- Y3C4 (space group P4/mnc): r²SCAN magnetic moment per atom 0.00 μ_B/atom
- Cr₂Er₂C₃ (space group C2/m): r²SCAN (remark: 4f moments left out) magnetic moment per atom 0.00 μ_B/atom
- MgBa₂O₃ (space group C2/c): r²SCAN magnetic moment per atom 0.00 μ_B/atom
- AgCu₂Y₆ (space group P-62m): r²SCAN+rVV10 magnetic moment per atom 0.00 μ_B/atom
- LiBaP (space group P63/mmc): r²SCAN+rVV10 magnetic moment per atom 0.00 μ_B/atom
- wurtzite-stannite MgCu₂SiS₄: HSE06+D3 magnetic moment per atom 0.00 μ_B/atom
- AlCo₄Si₃ (space group R3): r²SCAN (remark: the magnetic order is undecided) magnetic moment per atom 0.00 μ_B/atom
- Ag₂GeSeS₂ (space group Cmc2₁): r²SCAN+rVV10 magnetic moment per atom 0.00 μ_B/atom
- Ge (space group P43212): HSE magnetic moment per atom 0.00 μ_B/atom
- BaCuTe2 (space group P4/nmm): r²SCANh magnetic moment per atom 0.00 μ_B/atom
- Ni₃Ca₂Ge₂ (space group Pmma): r²SCAN magnetic moment per atom 0.00 μ_B/atom
- PbCs₂Te₃ (space group C2/m): r²SCAN+rVV10 magnetic moment per atom 0.00 μ_B/atom
- NiMn2O4 (space group Imma): r²SCAN magnetic moment per atom 0.86 μ_B/atom [lab value: NiMn2O4 (phase not stated): saturation moment per atom = 0.25 μB (4.2 K, cation distribution parameter y = 0.93)]
- La3NiZn3 (space group Imm2): r²SCAN magnetic moment per atom 0.00 μ_B/atom
- KIrS2 (space group R-3m): r²SCANh magnetic moment per atom 0.00 μ_B/atom
- VSn₇Hg₈Ag₁₆Se₈S₂₄ (space group Cm): r²SCAN+rVV10 (remark: the magnetic order is undecided) magnetic moment per atom 0.02 μ_B/atom
- Sb4AsTe7 (space group P-3m1): vdW-DF3-opt2 magnetic moment per atom 0.00 μ_B/atom
- Mg₂Sc₆C (space group Fm-3m): r²SCAN+rVV10 magnetic moment per atom 0.06 μ_B/atom
- ScSbS3 (space group Pnma): r²SCAN+D4 magnetic moment per atom 0.00 μ_B/atom
- La8NbV7O32 (space group P1): HSE magnetic moment per atom 0.00 μ_B/atom
- Ga₂CoFe₅ (space group Pbam): r²SCAN magnetic moment per atom 1.78 μ_B/atom
- V₂Al₂O₇ (space group C2/c): r²SCAN+U (remark: the magnetic order is undecided) magnetic moment per atom 0.18 μ_B/atom
- ZrMoSi (space group Pnma): DFT-LDA magnetic moment per atom 0.00 μ_B/atom
- TaCu₂KSe₄ (space group Ama2): r²SCAN magnetic moment per atom 0.00 μ_B/atom
- IrCeAsN (space group P4/nmm): r²SCAN magnetic moment per atom 0.00 μ_B/atom
- CaCs₂F₄ (space group I4/mmm): r²SCAN+rVV10 magnetic moment per atom 0.00 μ_B/atom
- nickel niobate (space group P4₂/mnm): r²SCAN+U+rVV10 magnetic moment per atom 0.00 μ_B/atom
- ordered AlSb₀.₁₂₅As₀.₈₇₅ (space group F-43m): r²SCAN+rVV10 magnetic moment per atom 0.00 μ_B/atom
- Ni₃Pr₂Ge₅ (space group Ibam): r²SCAN (remark: 4f moments left out) magnetic moment per atom 0.00 μ_B/atom
- eta-carbide-type Zn₃Ti₃O: GGA-PBEsol magnetic moment per atom 0.00 μ_B/atom
- fcc Ca (space group Fm-3m): r²SCAN+rVV10 magnetic moment per atom 0.00 μ_B/atom
- WTa₃₁Li₃₂O₆₄ (space group Cm): r²SCAN (remark: the magnetic order is undecided) magnetic moment per atom 0.01 μ_B/atom